Simulation summary

monoclinic Sn₆GeSi₅ in #6, Ga substituting for Si (site 3 of 5), 1 in 10; r2SCAN; lattice parameter a: 7.401 Å; lattice constant b: 4.240 Å; lattice constant c: 10.50 Å; mean dopant–neighbour distance over the 4 closest atoms: 2.519 Å; change in cell volume per atom: 0.344 %
orthorhombic Al₆Mn, Au substituting for Mn, 1 in 4; r2SCAN; lattice parameter a: 7.436 Å; lattice constant b: 6.500 Å; lattice constant c: 8.868 Å; mean dopant–neighbour distance over the 10 closest atoms: 2.680 Å; change in cell volume per atom: 2.457 %
monoclinic Au₂MgF₈ in #14, Ag substituting for Mg, 1 in 4; r2SCAN; lattice parameter a: 5.544 Å; lattice constant b: 5.494 Å; lattice constant c: 10.91 Å; mean dopant–neighbour distance over the 6 closest atoms: 2.232 Å; change in cell volume per atom: 1.571 %
cubic Laves phase Co₂Ti, Ba substituting for Ti, 1 in 8; r2SCAN; lattice parameter a: 6.701 Å; mean dopant–neighbour distance over the 16 closest atoms: 2.981 Å; change in cell volume per atom: 5.689 %
GaCr₂C MAX phase in #194, O substituting for C, 1 in 8; r2SCAN; lattice parameter a: 2.925 Å; lattice constant c: 12.54 Å
Y3Ag3Ga8 in C2/m, Ca substituting for Y (17-fold site), 1 in 6; r2SCAN; lattice parameter a: 13.57 Å; lattice constant b: 9.560 Å; lattice constant c: 4.283 Å; mean dopant–neighbour distance over the 17 closest atoms: 3.268 Å; change in cell volume per atom: 0.274 %
Nb4CoAs in P4/mcc; r2SCAN; lattice parameter a: 6.207 Å; lattice constant c: 5.081 Å
Cs2PdSeTe in Cm, Bi substituting for Te, 1 in 7; HSE06; lattice parameter a: 9.095 Å; lattice constant b: 11.10 Å; lattice constant c: 3.993 Å; mean dopant–neighbour distance over the 2 closest atoms: 2.658 Å; change in cell volume per atom: 0.683 %
orthorhombic Zr₆Hf₃N in #36; r2SCAN; lattice parameter a: 9.723 Å; lattice constant b: 16.95 Å; lattice constant c: 5.141 Å
Ba3Sr3As4P2 in P-62m, Cs substituting for Ba, 1 in 9; r2SCAN; lattice parameter a: 8.446 Å; lattice constant c: 6.458 Å; mean dopant–neighbour distance over the 6 closest atoms: 3.479 Å; change in cell volume per atom: 1.075 %
hexagonal ordered Hf₂In₀.₅Ga₀.₅N in #187, C substituting for N, 1 in 8; r2SCAN; lattice parameter a: 3.228 Å; lattice constant c: 14.31 Å; mean dopant–neighbour distance over the 6 closest atoms: 2.248 Å; change in cell volume per atom: 0.552 %
monoclinic Co₂NiSe₄ in #12; PBEsol; lattice parameter a: 11.72 Å; lattice constant b: 3.549 Å; lattice constant c: 6.061 Å; crystal density: 7.469 g/cc; average distance from each atom to its closest neighbor: 2.352 Å; conventional unit cell angle β: 119.7 degrees
monoclinic ThSrNa₂Te₄ in #10, Cl substituting for Te (next to 3 Na, 1 Sr and 2 Th), 1 in 16; HSE06; lattice parameter a: 7.941 Å; lattice constant b: 4.558 Å; lattice constant c: 7.998 Å; mean dopant–neighbour distance over the 6 closest atoms: 3.398 Å; change in cell volume per atom: -0.815 %
MgZrPdCu in F-43m; r2SCAN; lattice parameter a: 6.448 Å
tetragonal Al₂MnFe in #123; r2SCAN; lattice parameter a: 2.889 Å; lattice constant c: 5.967 Å
NbS₂H, freestanding sheet; HSE06; lattice parameter a: 3.310 Å; vertical height h between the lowest and highest atoms: 3.240 Å